Calculated properties

| Formula | Case | Functional | Result |
|---|---|---|---|
| gaseous Ta(NtBu)(OH)3⁺ | doublet, cation of: (tert-butylimido)trihydroxotantalum | ωB97X-D3(BJ) | largest O–Ta–O bond angle 115 deg |
| wurtzite Al0.67Sc0.33N with Ca on 6.25% of the cation sites and compensating vacancies on 2.08% of the N sites | stress-free, one quasi-random Al29Sc16Ca3N47 cell | r2SCAN+rVV10 | ECN(N) 3.7; average bond distance of N to its bonded neighbors 1.957 Å |